## Ru(0001), with a quarter layer of O in hcp hollows (2×2), surface Ru atom (bonded to H and 9 Ru, and to Si of the adsorbate; 1.1 Å below the adsorbate-free surface's top heavy atom) beside intact adsorbed SiH3, coverage 0.99 per nm²
r2SCAN ΔSCF on r2SCAN+rVV10 geometries results
remark: its lab check passed, but had no case like this; at best metastable, as a reacted form is lower
Ru 3d5/2 XPS peak position on a Fermi-referenced binding-energy scale calibrated with one measured line: 279.66 eV
Ru 3d5/2 CLS relative to the substrate component: -0.33 eV
Ru 3d5/2 initial-state shift vs. the substrate line: -0.39 eV
final-state (screening) contribution to the Ru 3d5/2 binding energy shift from the substrate line: 0.06 eV